evGW@r2SCAN run on HfS2 [P-6m2] finished: onset of strong absorption (10 per μm) = 2.394 eV, reflectance at 589 nm = 25.52 %, refractive index at 193 nm = 2.885, extinction coefficient at 193 nm = 1.201; vs experiment: HfS2 (P-3m1): refractive index = 2.49
B1WC run on Ga2SeSTe [Cc], +4.5% shear strain between [010] and [001] finished: onset of strong absorption (10 per μm) = 3.198 eV, reflectance at 589 nm = 21.04 %, refractive index at 589 nm = 2.695, extinction coefficient at 589 nm = 0.000, refractive index at 193 nm = 2.337, extinction coefficient at 193 nm = 2.100
GGA-PBEsol run on Pb2SnO4 [I4/mmm], at 3 GPa (remark: doubtful: two programs disagree under PBEsol) finished: onset of strong absorption (10 per μm) = 2.443 eV
PBE0 run on BaSc4O7 [Pmn2_1, orthorhombic], on the lattice of BaGa4O7 finished: onset of strong absorption (10 per μm) = 7.100 eV, reflectance at 589 nm = 9.236 %, refractive index at 589 nm = 1.873, extinction coefficient at 589 nm = 0.000, refractive index at 193 nm = 2.278, extinction coefficient at 193 nm = 0.000
WC run on Ni2In-type barium fluoride finished: onset of strong absorption (10 per μm) = 6.848 eV, reflectance at 589 nm = 6.783 %, refractive index at 589 nm = 1.704, extinction coefficient at 589 nm = 0.000, refractive index at 193 nm = 2.039, extinction coefficient at 193 nm = 0.012; vs experiment: BaF2 (Fm-3m): refractive index = 1.48 (average index)
TASK run on chalcopyrite CuBSe2 [I-42d], +1% biaxial strain in the (100) plane finished: onset of strong absorption (10 per μm) = 3.015 eV, reflectance at 589 nm = 25.47 %, refractive index at 589 nm = 3.038, extinction coefficient at 589 nm = 0.000, refractive index at 193 nm = 2.579, extinction coefficient at 193 nm = 1.428
r2SCANh run on Sn2MgO3 [Pmn2_1, orthorhombic], -1% biaxial strain in the (001) plane finished: onset of strong absorption (10 per μm) = 2.416 eV, reflectance at 589 nm = 21.14 %, refractive index at 589 nm = 2.702, extinction coefficient at 589 nm = 0.009, refractive index at 193 nm = 1.670, extinction coefficient at 193 nm = 0.897
GGA-PBEsol run on Ba3In2O6 [I4/mmm, tetragonal], -0.8% biaxial strain in the (001) plane finished: onset of strong absorption (10 per μm) = 3.564 eV, refractive index at 589 nm = 2.123, extinction coefficient at 589 nm = 0.211, refractive index at 193 nm = 2.227, extinction coefficient at 193 nm = 1.234
r²SCAN run on BaZrSnO5 [C2/c] finished: onset of strong absorption (10 per μm) = 4.291 eV, reflectance at 589 nm = 11.48 %, refractive index at 589 nm = 2.025, extinction coefficient at 589 nm = 0.000, refractive index at 193 nm = 2.142, extinction coefficient at 193 nm = 1.195
TASK run on Hg2ZnSeTe2 [P3m1, trigonal], at 6 GPa finished: onset of strong absorption (10 per μm) = 2.035 eV, reflectance at 589 nm = 30.13 %, refractive index at 589 nm = 3.329, refractive index at 193 nm = 2.146, extinction coefficient at 193 nm = 1.885
r2SCAN+D4 run on Yb4Sb2O [I4/mmm, tetragonal] finished: onset of strong absorption (10 per μm) = 1.983 eV, reflectance at 589 nm = 31.44 %, refractive index at 589 nm = 3.434, extinction coefficient at 589 nm = 0.610, refractive index at 193 nm = 1.401, extinction coefficient at 193 nm = 1.806
r²SCAN run on YbI2 [Pnnm] finished: onset of strong absorption (10 per μm) = 5.016 eV, reflectance at 589 nm = 11.68 %, refractive index at 589 nm = 2.038, extinction coefficient at 589 nm = 0.000, refractive index at 193 nm = 2.582, extinction coefficient at 193 nm = 1.479
HSE run on Cd4ZnO5 [R3m, rhombohedral], at 4 GPa (remark: doubtful: the result may have an error that comes from the set-up or the analysis) finished: onset of strong absorption (10 per μm) = 1.534 eV
MS1 run on ScSiO [R-3m], on the lattice of YSiO finished: onset of strong absorption (10 per μm) = 1.614 eV, reflectance at 589 nm = 36.33 %, refractive index at 589 nm = 3.751, extinction coefficient at 589 nm = 0.997, refractive index at 193 nm = 1.748, extinction coefficient at 193 nm = 1.889
r²SCAN run on hafnium triselenide (HfSe3) [P2_1/m, monoclinic], -2% biaxial strain in the (001) plane finished: onset of strong absorption (10 per μm) = 1.593 eV, reflectance at 589 nm = 34.17 %, refractive index at 589 nm = 3.470, extinction coefficient at 589 nm = 1.051, refractive index at 193 nm = 1.952, extinction coefficient at 193 nm = 2.251
r2SCAN+rVV10 run on SnGe2Br6 [C2/m, monoclinic] finished: onset of strong absorption (10 per μm) = 3.246 eV, reflectance at 589 nm = 20.96 %, refractive index at 589 nm = 2.689, extinction coefficient at 589 nm = 0.001, refractive index at 193 nm = 1.301, extinction coefficient at 193 nm = 2.270